{"compound": "Ag3PtAlGa", "space_group": "Pm", "method": "HISS+SOC", "remark": "doubtful: it includes the strain energy of another functional's geometry", "mixing energy relative to Ag4AlGa and Pt4AlGa in the Pmc21 structure [meV/atom]": -60.36}